Calculated properties

AgRh3Ni5 in Fmm2 by DFT-r2SCAN -> cell volume per atom 12.6 Å^3/atom
Sc3HfO6 in P21/m by DFT-PBEsol -> computed VBM–CBM gap 0.00 eV
BaMgZn2Ga2 in P-3m1 by DFT-r2SCAN -> a 4.399 Å, unit-cell parameter c 7.910 Å
Ag11AuSn4 in Pm, far pair by DFT-PBEsol -> pair association energy (negative favors association) 0.018 eV
VPt12Pd3 in P4/mmm, point defect Au_{Pt} (site 3 of 5), 8.33% Au doping by HSE03+SOC -> DOS within ~0.4 eV of E_F 0.979 states/eV per atom
(001) CrPd2Au6 surface in C2/m, film 18.2 angstroms in thickness by DFT-r2SCAN (remark: not the ground state) -> workfunction 5.09 eV
As2SSe2 in P-1, Pb substituting for As (next to 3 Se), 1 in 12 by HSE06+D3(BJ) (remark: doubtful: it includes the strain energy of another functional's geometry) -> substitution energy -0.10 eV
Sr2Ir4InSb3 in P-4m2, neutral Sb vacancy (5-fold site), 40-atom cell by HSE12s -> DOS within ~0.4 eV of E_F 0.430 states/eV per atom